Simulation summary

uncovered (110) surface of SnO2 with the rutile structure, ordered monolayer of the thiol C11H22S (R-SH → RS* + H*, R = undec-10-enyl, H* on a surface anion), 2.33 molecules/nm², 1 per cell by rev-vdW-DF2 (remark: sensitive to the slab's thickness) => tail gauche bond count 0 per cell, average number of bonds between adsorbate and surface, N_b 1 per molecule, length of the bond between the molecule's sulfur atom and the surface tin atom 2.51 Å